First-principles data

ordered Sr0.25Ca0.75Te in #221 was studied in PET-OMAD-S (machine-learned potential), where its modulus of rigidity (Hill average) equals 23.51 GPa, its Hill-averaged Young's modulus equals 57.14 GPa, its Γ-point frequency of the computational cell's topmost phonon branch equals 158.3 cm⁻¹, its ΔH_mix relative to SrTe (Fm-3m) and CaTe (Fm-3m) equals 15.29 meV per atom, its Poisson's ratio (Hill) equals 0.215 and its longitudinal wave speed cL in a polycrystal equals 3.754 km s⁻¹.
Within PBE+D3(BJ), Li4H3Cl in #221 (remark: doubtful: it includes the strain energy of another functional's geometry) is found to have a ΔH_mix relative to LiCl (Fm-3m) and LiH (Fm-3m) of 154.5 meV per atom.